TiN(111) covered by a complete O layer continuing the N sublattice, with H on one third of the O atoms, reaction O-H* + Ru(EtCp)2 → O-Ru(EtCp)* + EtCpH (Ru(EtCp)2 = bis(ethylcyclopentadienyl)ruthenium) at a full inhibitor layer of 3-hexyne (bound by hexyne + H* → C6H11*; 3.1 per nm²), at a gas pressure of 10 Pa, in a 1.62 nm² simulation cell
functional: transition-state theory on rev-vdW-DF2//r2SCAN+rVV10
remark: not checked against measurements; from a constrained structure, not a true saddle; the final products' energy is unknown; with estimated vibrations
log10 of the net rate per site in s⁻¹ at 150 °C, ignoring competing reactions: -59.2
log10 of the net rate per site in s⁻¹ at 250 °C, ignoring competing reactions: -48.1
log10 of the net rate per site in s⁻¹ at 350 °C, ignoring competing reactions: -40.5

Mo(cht)(CO)3-dosed a-Ta2O5, 4.7 OH/nm², i.e. Mo(cht)(CO)3 → Mo(cht)(CO)2* + CO, reaction Mo(cht)(CO)2* + H2 → MoH(CO)2(cht·H)* (with further changes of bonds), at a gas pressure of 10 Pa, in a 1.27 nm² simulation cell
functional: transition-state theory on rev-vdW-DF2//r2SCAN+rVV10
remark: not checked against measurements; a higher saddle may lie on the way; one patch of a glass that a learned potential made; other bonds change too; the product can fall back, so it assumes a further step that takes 1 s; the slab has a lower form
log10 of the net rate per site in s⁻¹ at 150 °C, ignoring competing reactions: -18.9
log10 of the net rate per site in s⁻¹ at 250 °C, ignoring competing reactions: -17.3
log10 of the net rate per site in s⁻¹ at 350 °C, ignoring competing reactions: -16.3
log10 of the net rate per site in s⁻¹ at 450 °C, ignoring competing reactions: -15.6